DFT results

At the r2SCAN ΔSCF on r2SCAN+rVV10 geometries level, a C atom (bonded to 2 H, O and C; C-O 1.47 Å, C-C 1.50 Å; one of 3 alike) of intact adsorbed Si(OEt)4 on fluorinated m-HfO₂(1̄11) slab with 18.3 F atoms per nm² of surface (adsorbed at an areal density of 0.76/nm²) (remark: not checked against measurements; the surface is metastable, as it has a lower form; a bond of the surface opens) shows a ΔEB C 1s (ref. C bonded to 2 H, O and C in gaseous TEOS) of 1.49 eV, an initial-state part of the C 1s shift (relative to C bonded to 2 H, O and C in gaseous Si(OEt)4) of 2.38 eV and a final-state (screening) part of the C 1s shift (relative to C bonded to 2 H, O and C in gaseous Si(OEt)4) of -0.89 eV.